Calculated properties

Compound	Space group	Method	Energy of formation [eV/atom]
SrSe3	Pca21	r2SCAN+rVV10	-1.15